Simulation summary

crystal; space group; system; theory; result
Ag₂MnSnS₄; I4̄2m; -; PBEsol; calculated ε(lowest unoccupied) − ε(highest occupied) 0.099 eV
ZrTiPdIn; P4mm; neutral Ti_{In}, 32 atoms/cell; MVS; density of states within about 0.4 eV of the Fermi energy 1.035 states/eV per atom
PdWP₂; P6₃/mmc; S_{P}, 1 out of 16; HSE06; density of states within about 0.4 eV of the Fermi energy 0.199 states/eV per atom
MgYPt₂; Fm3̄m; -; r²SCAN; density of states within about 0.4 eV of the Fermi energy 0.420 states/eV per atom
Ga3NPAs; Imm2; (010) surface, 3.7 Å film; AM05; electron affinity χ 4.1 eV
BaRuAs; P4/nmm; -; r²SCAN; V/N 29 Å3/atom
ZrIr₂Si; -; (001) film, around 10 Å in thickness, indices relative to the ordered structure's axes; PBEsol; "unit-cell edge length a 3.720 Å; unit cell dimension b 9.560 Å; mean nearest-neighbour distance 2.431 Å; geometric thickness (center to center of the outermost atoms) 9.462 Å"
RuNiCu₂(112̄0) surface; R3m; slab thickness = 6.4 Å; PBEsol; specific surface energy 2.4 J/m^2